First-principles data

| crystal | case | method | remark | ion-clamped dielectric constant perpendicular to c | ε_∞ parallel to c |
|---|---|---|---|---|---|
| w-Al0.67Sc0.33N with 8.33% As on the anion sublattice | 0 GPa, Al32Sc16N44As4 quasirandom supercell, single configuration | DFT-LDA | the same calculation in r2SCAN+rVV10 missed its lab check | 6.11 | 6.72 |